DFT results

Crystal	Case	Method	Remark	Result
a-InGaZnO4 (cooling rate 270 K/ps)	Ga atom (bonded to 4 O; 3.86 Å from the defect) at interstitial H (charge -1; as H on metal; nearest metals In at 1.8 Å, In at 1.9 Å, In at 2.6 Å, Zn at 3.2 Å and In at 3.6 Å)	r²SCAN	such values missed their lab check; a learned potential made the glass; usually not the lowest form at this charge; the sign means little, as η is near 1	⁷¹Ga quadrupolar coupling constant C_Q -14.3 MHz; electric-field-gradient (EFG) asymmetry η 0.95
the reactant complex of the gas-phase oxidative addition Mo(CH2CHCH2)Cp(CO) + HCl → MoH(CH2CHCH2)CpCl(CO)	singlet	ωB97X-D3(BJ)	-	entropy relative to the separated reactants at 298 K and 1 bar -139.9 J/(mol K); net Hirshfeld charge on the first reactant moiety -0.20 e
isolated neutral Kr–Sn diatomic system	lowest electronic state found, relative to the separate atoms	scalar-relativistic LDA	not checked against measurements	interaction energy at a separation of 1.3 Å 65.50 eV; interaction energy at a separation of 1.4 Å 45.10 eV; interaction energy at a separation of 1.5 Å 31.07 eV; interaction energy at a separation of 1.6 Å 21.35 eV; interaction energy at a separation of 1.8 Å 9.949 eV; interaction energy at a separation of 2 Å 4.469 eV
F_O in amorphous In-Ga-Zn-O (In:Ga:Zn = 3:1:1)	charge -1, as a fluoride ion, with two electrons trapped near it, with F bonded to In at 2.17 Å, Zn at 2.18 Å, In at 2.36 Å	r²SCAN	a learned potential made the glass; the ion has left its site, so it's more like an interstitial near a neutral vacancy; in a larger cell the conduction band may take its electrons	highest harmonic vibrational frequency of the defect atoms (host fixed) 373 cm-1; Bader effective charge of that F -0.80 e
unpassivated a-Al2O3 slab without adsorbates	RuO4 adsorbed, 1.11 nm² cell	HSE06-D3(BJ)//r²SCAN+rVV10	not checked against measurements; one patch of a glass that a learned potential made	E_ads of the molecule (negative = bound) -1.43 eV
aqueous cleavage of the Ge-O bond of Ge(OH)3-OSiH3 (a cluster model of SiGe's oxide) by NH2OH (by its O)	3 further explicit waters, etchant at 1 mol/L, an alternative to the lowest path found, associative path	ωB97M-V/C-PCM//B3LYP-D4	this method missed its lab check	Gibbs free energy barrier at 25 °C (largest rise from the reactants or any preceding minimum) 60.5 kJ/mol
bare Ru(0001)	In atom (in CH3In; bonded to C, and to 3 Ru of the surface) of reacted InMe3 (split into CH3In (on Ru) and 2 × CH3 (on Ru)), coverage 0.99 per nm²	r²SCAN+rVV10	other products may be lower	In–C bond length 2.15 angstrom; minimum In–Ru bond distance to the substrate 2.69 angstrom; maximum In–Ru bond distance to the substrate 2.80 angstrom; z − z(top heavy atom of the adsorbate-free surface) 2.2 angstrom
bare W(110) surface	reaction Hf(NMe2)4 → C8H23HfN4* + H* (by C-H scission; Hf(NMe2)4 = tetrakis(dimethylamido)hafnium) at a full inhibitor layer of diethyl sulfide (bound by Et2S → C2H5S* + C2H5*; 2.7 per nm²), 1.48 nm² cell	r²SCAN+rVV10	the inhibitors move aside, over an unknown barrier	r‡(C–H) for the reacting atoms 1.62 angstrom; r‡(H–W) for the reacting atoms 1.85 angstrom; r‡(C–W) for the reacting atoms 2.54 angstrom
polar orthorhombic Hf0.5Zr0.5O2 (space group Pca2_1) with 6.25% of the cations replaced by Gd and 3.12% of the anions replaced by F	stress-free, one quasi-random Hf15Zr15Gd2O62F2 cell, uniform polarization reversal with oxygen crossing the cation planes, through Pbcm	r²SCAN	the same calculation in r2SCAN+rVV10 missed its lab check; real films switch at far lower fields	theoretical intrinsic coercivity from the steepest slope of the polarization-reversal path, forward 15.8 MV/cm; backward intrinsic coercive field (maximum-slope estimate from the switching path) 15.7 MV/cm
methylated amorphous SiO2 with 2.8 Si-CH3/nm² and 1.4 OH/nm² (model of SiOCH)	reaction O-H* + CoCp(CO)2 → O-Co(CO)2* + CpH (CoCp(CO)2 = dicarbonyl(cyclopentadienyl)cobalt) at a full inhibitor layer of bis(dimethylamino)dimethylsilane (bound by SiMe2(NMe2)2 + H* → SiC4H12N* + C2H7N; 0.7 per nm²), 1.45 nm² cell, gas at 10 Pa	transition-state theory on HSE06-D3(BJ)//r²SCAN+rVV10	not checked against measurements; one patch of a glass that a learned potential made; the slab may have a lower form; with estimated vibrations	log₁₀ of the net reaction rate per surface site (s⁻¹) at 150 °C, side reactions ignored -19.0; log₁₀ of the net reaction rate per surface site (s⁻¹) at 250 °C, side reactions ignored -15.3; log₁₀ of the net reaction rate per surface site (s⁻¹) at 350 °C, side reactions ignored -13.0
N-doped amorphous In-Zn-O (one N_O, In:Zn = 2:1)	at an O site originally bonded to Zn at 2.07 Å, Zn at 2.10 Å, In at 2.17 Å, In at 2.32 Å, Fermi level at the conduction band minimum, against ½N2 and ½O2	HSE06	a learned potential made the glass; not checked against measurements, and a related check on crystals missed; one site in one model	E^f (q = +1) 5.09 eV; E^f (q = -1) 4.35 eV
a-HfO2 (6.7 OH/nm²)	reaction Hf(NMe2)4 → HfC8H24N4(H)* (in which the surface's O-H bond parts, with what it took from the surface in brackets; Hf(NMe2)4 = tetrakis(dimethylamido)hafnium), 1.19 nm² cell	rev-vdW-DF2//r²SCAN+rVV10	not checked against measurements; one patch of a glass that a learned potential made	energy change of reaction from isolated reactants to adsorbed products -2.49 eV